At the r2SCAN meta-GGA level, tetragonal Y-Ta-Os compound YTa₂Os₃ in P4/mmm, No. 123 shows a largest atomic magnetic moment of 0.21 Bohr magnetons, a magnetic polarization J of 0.00 T, a modulus of the electron spin polarization P(EF) of 0.0 % and an energy advantage of parallel spin alignment over the best alternative arrangement of -12 meV per magnetic atom.

According to r2SCAN meta-GGA, La3Ni2Si2B12 in I4/mmm has a calculated density of 5.35 g cm⁻³, an E_compound − E_competing phases of 15 meV/atom, a cohesive energy of 6.16 eV per atom and a DOS(EF) of 0.24 per eV per atom.

According to r2SCAN meta-GGA, rhombohedral Ti-Mo-Os compound Ti₃Mo₂Os₃ in R3m, No. 160 has a volume per atom of 14.9 Å^3/atom.

At the PBE0 level, orthorhombic Sc(ClO₄)(SO₄) in Fmm2, No. 42 shows a volume per atom of 14.5 Å^3/atom.

According to r2SCAN meta-GGA, hexagonal calcium rhodium silicide Ca₂Rh₃Si in P6₃/mmc, No. 194 has a formation energy of -0.67 eV per atom.

At the r2SCAN meta-GGA level, UPtGe in Pnma shows a largest atomic magnetic moment of 2.30 Bohr magnetons, a magnetic polarization J of 0.00 T, a modulus of the electron spin polarization P(EF) of 0.0 % and an energy advantage of parallel spin alignment over the best alternative arrangement of -50 meV per magnetic atom.

According to HSE06 hybrid DFT, monoclinic AgGa₂Te₃I in Cm, No. 8 has a calculated minimum direct band gap of 1.32 eV.

According to DFT (PBE), orthorhombic yttrium titanium silicide YTiSi in Pnma, No. 62 has a calculated density of 4.45 g cm⁻³, an E_compound − E_competing phases of 63 meV/atom, a cohesive energy of 5.29 eV per atom and a DOS(EF) of 1.01 per eV per atom.